DFT results

## IrHf<sub>6</sub>Te<sub>2</sub> in No. 189
DFT (r2SCAN) results
mean Bader effective charge Q<sub>B</sub> of Hf: 1.03 e
mean Bader effective charge Q<sub>B</sub> of Ir: -2.72 e
mean Bader effective charge Q<sub>B</sub> of Te: -1.73 e

## Pt<sub>4</sub>B in No. 141
DFT (r2SCAN) results
spectral reflectance R(λ) at 450 nm: 49 %
spectral reflectance R(λ) at 550 nm: 55 %
spectral reflectance R(λ) at 633 nm: 61 %
spectral reflectance R(λ) at 650 nm: 62 %

## Al<sub>4</sub>IrNi<sub>2</sub>Co in No. 166
DFT (r2SCAN) results
unscreened Drude plasma energy: 5.00 eV
minimum principal-axis bare plasma energy ħω_p,min: 4.74 eV
energy of the lowest plasmon mode: 20.32 eV
plasmonic quality factor −ε<sub>1</sub>/ε<sub>2</sub> at 633 nm: 0.22
α<sub>s</sub> (opaque sample): 42 %
luminous transmittance T<sub>lum</sub> for a 10 nm thin film: 37 %

## V<sub>3</sub>Ag<sub>2</sub>SbS<sub>6</sub> in No. 38, 121Sb nuclear gamma resonance (NGR) spectrum
DFT (r2SCAN) results
Sb IS vs. InSb: -2.57 mm/s
antimony nuclear quadrupole coupling e²Qq: -20.52 mm/s
Sb-site V<sub>zz</sub>: 46.8 ×10²¹ V/m²
electric field gradient asymmetry η at the antimony nucleus: 0.01